Q: What does transition-state theory on r²SCAN+rVV10 give for the reaction [C4H10O3P]* + Ru(tmm)(CO)3 → [C4H10O3P]Ru(tmm)(CO)2* + CO (Ru(tmm)(CO)3 = tricarbonyl(trimethylenemethane)ruthenium) at a full inhibitor layer of butylphosphonic acid (bound by BuPO3H2 + OH* → PC4H10O3* + H2O; 3.4 per nm²), less one molecule per cell, on amorphous SiO2 surface with an OH density of 4.1 nm⁻² (1.45 nm² cell, gas at 10 Pa) (remark: not checked against measurements; an unconfirmed saddle; one patch of a glass that a learned potential made; the slab has a lower form; with estimated vibrations)?
A: The log10 of the site-normalised net rate (s⁻¹) at 150 °C, parallel reactions not considered is -14.3, the log10 of the site-normalised net rate (s⁻¹) at 250 °C, parallel reactions not considered is -11.9 and the log10 of the site-normalised net rate (s⁻¹) at 350 °C, parallel reactions not considered is -10.3.

Task: estimate the transition-state theory on r²SCAN+rVV10 result for the reaction O-H* + HfCl4 → O-HfCl3* + HCl at a full inhibitor layer of bis(dimethylamino)dimethylsilane (bound by SiMe2(NMe2)2 + H* → SiC4H12N* + C2H7N; 1.8 per nm²), less one molecule per cell, on amorphous Al2O3 surface with an OH density of 7.2 nm⁻² (1.11 nm² cell, gas at 10 Pa) (remark: not checked against measurements; one patch of a glass that a learned potential made; the slab has a lower form; with estimated vibrations).
Answer: log10 of the site-normalised net rate (s⁻¹) at 150 °C, parallel reactions not considered 1.2, log10 of the site-normalised net rate (s⁻¹) at 250 °C, parallel reactions not considered 3.4 and log10 of the site-normalised net rate (s⁻¹) at 350 °C, parallel reactions not considered 4.0

Task: estimate the transition-state theory on r²SCAN+rVV10 result for the reaction [C6H15O3Si]* + HfCp(NMe2)3 → NMe2* + [C6H15O3Si]Hf(C5H5)(NMe2)2* (HfCp(NMe2)3 = (cyclopentadienyl)tris(dimethylamido)hafnium) at a full inhibitor layer of trimethoxy(propyl)silane (bound by Si(nPr)(OMe)3 → SiC6H15O3* + ½ H2; 1.9 per nm²) on Ru(0001) (clean surface) (1.57 nm² cell, gas at 10 Pa) (remark: not checked against measurements; an unconfirmed saddle; the product can fall back, so it assumes a further step that takes 1 s; with estimated vibrations).
Answer: log10 of the site-normalised net rate (s⁻¹) at 150 °C, parallel reactions not considered -26.0, log10 of the site-normalised net rate (s⁻¹) at 250 °C, parallel reactions not considered -23.6 and log10 of the site-normalised net rate (s⁻¹) at 350 °C, parallel reactions not considered -23.1

Q: What does transition-state theory on r²SCAN+rVV10 give for the reaction [CH3S]* + Ru(EtCp)2 → EtCp* + [CH3S]Ru(EtCp) (Ru(EtCp)2 = bis(ethylcyclopentadienyl)ruthenium) at a full inhibitor layer of methanethiol (bound by MeSH → CH3S* + ½ H2; 6.1 per nm²), less one molecule per cell, on Cu(111) (clean surface) (1.48 nm² cell, gas at 10 Pa) (remark: not checked against measurements; a lower path may exist; from a constrained structure, not a true saddle; the products lie above the transition state; with estimated vibrations)?
A: The log10 of the site-normalised net rate (s⁻¹) at 150 °C, parallel reactions not considered is -28.8, the log10 of the site-normalised net rate (s⁻¹) at 250 °C, parallel reactions not considered is -22.7 and the log10 of the site-normalised net rate (s⁻¹) at 350 °C, parallel reactions not considered is -18.6.

Task: estimate the transition-state theory on r²SCAN+rVV10 result for the reaction HfCp(NMe2)3 → C11H22HfN3* + H* (by C-H scission; HfCp(NMe2)3 = (cyclopentadienyl)tris(dimethylamido)hafnium) at a full inhibitor layer of (dimethylamino)trimethylsilane (bound by SiMe3(NMe2) → SiC5H14N* + ½ H2; 2.0 per nm²) on bare W(110) (1.48 nm² cell, gas at 10 Pa) (remark: not checked against measurements; assumes that the H is carried off; the inhibitors move aside, over an unknown barrier; with estimated vibrations).
Answer: log10 of the site-normalised net rate (s⁻¹) at 150 °C, parallel reactions not considered -12.2, log10 of the site-normalised net rate (s⁻¹) at 250 °C, parallel reactions not considered -11.2 and log10 of the site-normalised net rate (s⁻¹) at 350 °C, parallel reactions not considered -10.6

Task: estimate the transition-state theory on ωB97M-V//r²SCAN+rVV10 result for the reaction HfCp2Me2 → Hf(C5H5)2Me* + Me* (HfCp2Me2 = bis(cyclopentadienyl)dimethylhafnium) on amorphous HfO2 surface with an OH density of 6.7 nm⁻² (1.19 nm² cell, gas at 10 Pa) (remark: r2SCAN+rVV10 missed its lab check on sticking probabilities; a lower path may exist; one patch of a glass that a learned potential made; the product can fall back, so it assumes a further step that takes 1 s; with estimated vibrations).
Answer: log10 of the site-normalised net rate (s⁻¹) at 150 °C, parallel reactions not considered -4.3, log10 of the site-normalised net rate (s⁻¹) at 250 °C, parallel reactions not considered -4.9, log10 of the site-normalised net rate (s⁻¹) at 350 °C, parallel reactions not considered -6.6 and log10 of the site-normalised net rate (s⁻¹) at 450 °C, parallel reactions not considered -7.9

Q: What does transition-state theory on r²SCAN+rVV10 give for the reaction Hf(NMe2)4 → Hf(NMe2)3* + NMe2* (Hf(NMe2)4 = tetrakis(dimethylamido)hafnium) at a full inhibitor layer of (dimethylamino)trimethylsilane (bound by SiMe3(NMe2) → SiC5H14N* + ½ H2; 2.0 per nm²) on Mo(110) (clean surface) (1.54 nm² cell, gas at 10 Pa) (remark: not checked against measurements; the inhibitors move aside, over an unknown barrier; the product can fall back, so it assumes a further step that takes 1 s; with estimated vibrations)?
A: The log10 of the site-normalised net rate (s⁻¹) at 150 °C, parallel reactions not considered is -23.7, the log10 of the site-normalised net rate (s⁻¹) at 250 °C, parallel reactions not considered is -22.9 and the log10 of the site-normalised net rate (s⁻¹) at 350 °C, parallel reactions not considered is -22.2.

Task: estimate the transition-state theory on HSE06-D3(BJ)//r²SCAN+rVV10 result for the reaction MoOCl4* + H2 → MoHOCl3* + HCl on a-Ta2O5 slab with 4.7 OH per nm² following the reaction MoCl5 → MoCl4(ads) + Cl(ads) (one O migrates from the surface onto Mo during relaxation of the product) (1.27 nm² cell, gas at 10 Pa) (remark: not checked against measurements; one patch of a glass that a learned potential made; the precursor's own reaction is doubtful; the reference surface relaxed to a lower form; the slab has a lower form).
Answer: log10 of the site-normalised net rate (s⁻¹) at 150 °C, parallel reactions not considered -10.9, log10 of the site-normalised net rate (s⁻¹) at 250 °C, parallel reactions not considered -8.4, log10 of the site-normalised net rate (s⁻¹) at 350 °C, parallel reactions not considered -6.7 and log10 of the site-normalised net rate (s⁻¹) at 450 °C, parallel reactions not considered -5.4

Task: estimate the transition-state theory on ωB97M-V//r²SCAN+rVV10 result for the reaction O-H* + TiCl4 → O-TiCl3* + HCl at a full inhibitor layer of acetic acid (bound by AcOH + OH* → C2H3O2* + H2O; 4.1 per nm²), less one molecule per cell, on amorphous TiO2 with 4.1 OH per nm² (1.46 nm² cell, gas at 10 Pa) (remark: not checked against measurements; one patch of a glass that a learned potential made; with estimated vibrations).
Answer: log10 of the site-normalised net rate (s⁻¹) at 150 °C, parallel reactions not considered 4.0, log10 of the site-normalised net rate (s⁻¹) at 250 °C, parallel reactions not considered 3.3 and log10 of the site-normalised net rate (s⁻¹) at 350 °C, parallel reactions not considered 2.7

Task: estimate the transition-state theory on r²SCAN+rVV10 result for the reaction [C2H2N3]* + MoO2Cl2 → Cl* + [C2H2N3]MoO2Cl at a full inhibitor layer of 1,2,4-triazole (bound by triazole + NH2* → C2H2N3* + NH3; 3.4 per nm²) on a-Si3N4 with 4.3 NH2/nm² and 4.3 NH/nm² (1.16 nm² cell, gas at 10 Pa) (remark: not checked against measurements; an unconfirmed saddle; its edge-sharing tetrahedra may be unusually reactive; one patch of a glass that a learned potential made; the slab has a lower form; with estimated vibrations).
Answer: log10 of the site-normalised net rate (s⁻¹) at 250 °C, parallel reactions not considered -6.4, log10 of the site-normalised net rate (s⁻¹) at 400 °C, parallel reactions not considered -5.1 and log10 of the site-normalised net rate (s⁻¹) at 550 °C, parallel reactions not considered -4.3

Q: What does transition-state theory on HSE06-D3(BJ)//r²SCAN+rVV10 give for the reaction N-H* + AsH3 → N-AsH2* + H2 on amorphous Si2N2O slab bearing NH2 (1.7 nm⁻²), OH (3.4 nm⁻²) and NH (3.4 nm⁻²) (1.18 nm² cell, gas at 10 Pa) (remark: r2SCAN+rVV10 missed its lab check on sticking probabilities; its edge-sharing tetrahedra may be unusually reactive; one patch of a glass that a learned potential made; the slab has a lower form; with estimated vibrations)?
A: The log10 of the site-normalised net rate (s⁻¹) at 150 °C, parallel reactions not considered is -22.3, the log10 of the site-normalised net rate (s⁻¹) at 250 °C, parallel reactions not considered is -17.8, the log10 of the site-normalised net rate (s⁻¹) at 350 °C, parallel reactions not considered is -14.8 and the log10 of the site-normalised net rate (s⁻¹) at 450 °C, parallel reactions not considered is -12.6.

Q: What does transition-state theory on optB88-vdW//r²SCAN+rVV10 give for the reaction O-[C3H9Si]* + Ru(EtCp)2 → O-Ru(EtCp)* + [C3H9Si]EtCp (Ru(EtCp)2 = bis(ethylcyclopentadienyl)ruthenium) at a full inhibitor layer of (dimethylamino)trimethylsilane (bound by SiMe3(NMe2) + H* → SiC3H9* + C2H7N; 2.5 per nm²) on disordered RuO2 layer on Ru(0001), with 3.8 OH per nm² (a model of ruthenium's native oxide) (1.57 nm² cell, gas at 10 Pa) (remark: not checked against measurements; from a constrained structure, not a true saddle; its electronic state is in doubt; one patch of a glass that a learned potential made; the final products' energy is unknown; with estimated vibrations)?
A: The log10 of the site-normalised net rate (s⁻¹) at 150 °C, parallel reactions not considered is -43.1, the log10 of the site-normalised net rate (s⁻¹) at 250 °C, parallel reactions not considered is -35.2 and the log10 of the site-normalised net rate (s⁻¹) at 350 °C, parallel reactions not considered is -29.8.

Task: estimate the transition-state theory on HSE06-D3(BJ)//r²SCAN+rVV10 result for the reaction [C2H5O]* + Hf(NMe2)4 → NMe2* + [C2H5O]Hf(NMe2)3 (Hf(NMe2)4 = tetrakis(dimethylamido)hafnium) at a full inhibitor layer of ethanol (bound by EtOH + OH* → C2H5O* + H2O; 4.5 per nm²) on hydroxylated monoclinic ZrO2(-111), with 4.5 bridging OH per nm² (1.33 nm² cell, gas at 10 Pa) (remark: not checked against measurements; from a constrained structure, not a true saddle; other bonds change too; with estimated vibrations).
Answer: log10 of the site-normalised net rate (s⁻¹) at 150 °C, parallel reactions not considered -17.5, log10 of the site-normalised net rate (s⁻¹) at 250 °C, parallel reactions not considered -15.7 and log10 of the site-normalised net rate (s⁻¹) at 350 °C, parallel reactions not considered -14.5